Simulation summary

Within PBEsol, UCo5Si3 (space group P4/mmm, #123) (biaxial ε∥ = +2.25%, (001) plane) is found to have an electronic density of states near the Fermi level (within about 0.2 eV) of 1.494 states/eV per atom, a degree of spin polarisation around EF of 31.91 %, a maximum local spin moment of 1.335 μB, a strain-induced change in total energy of -0.452 meV per atom and an average in-plane stress (tensile positive) of 5.096 GPa.

Within HSE06, Y2Mn3OsSi4 (space group P-4m2, #115) is found to have an electronic density of states near the Fermi level (within about 0.2 eV) of 0.327 states/eV per atom, a degree of spin polarisation around EF of -33.28 % and a maximum local spin moment of 4.079 μB.

U2NiZnSn2 (space group P-6m2, #187) was studied in r²SCAN, where its electronic density of states near the Fermi level (within about 0.2 eV) equals 0.818 states/eV per atom, its degree of spin polarisation around EF equals 38.33 % and its maximum local spin moment equals 2.839 μB.

HfZrAg8 (space group C2/m, #12) was studied in r²SCAN, where its electronic density of states near the Fermi level (within about 0.2 eV) equals 0.421 states/eV per atom, its GH equals 30.64 GPa, its Young's modulus E in the Hill approximation equals 84.11 GPa, its Hill-averaged Poisson ratio equals 0.373, its longitudinal acoustic velocity (polycrystalline average) equals 3.805 km s⁻¹ and its transverse acoustic velocity vT in polycrystalline form equals 1.714 km s⁻¹.

Within PBEsol, LaRu2GeSi (space group I4mm, #107) (+2.25% (001) biaxial strain, out-of-plane dimension fixed) is found to have an electronic density of states near the Fermi level (within about 0.2 eV) of 0.456 states/eV per atom, a strain-induced change in total energy of 18.44 meV per atom and an average in-plane stress (tensile positive) of 7.326 GPa.

Within r²SCAN, Ti5CN4 (space group R-3m, #166) is found to have an electronic density of states near the Fermi level (within about 0.2 eV) of 0.387 states/eV per atom.

Pb2Hg2SeTe3 (space group Pmm2, #25) was studied in revTPSS, where its electronic density of states near the Fermi level (within about 0.2 eV) equals 0.335 states/eV per atom.

Within r²SCAN, LaNiCuSi2 (space group P4/nmm, #129) (biaxial ε∥ = +1.5%, (001) plane) is found to have an electronic density of states near the Fermi level (within about 0.2 eV) of 0.386 states/eV per atom, a strain-induced change in total energy of 4.311 meV per atom and an average in-plane stress (tensile positive) of 2.764 GPa.